We ran DD-PBE0 on HSE06 geometries on the Ir_Zr defect in monoclinic ZrO2 (charge 0, spin 1/2, about C1 symmetry, nucleus: Zr with 7 O at 2.06 to 2.32 Å, 3.36 Å from the atom with the most spin) (remark: hardly checked against measurements for such a metal; the isotropic part is numerically unsure by about 3 MHz; the isotropic part lacks core polarization) and found that its isotropic ⁹¹Zr hyperfine coupling a is -11.1 MHz.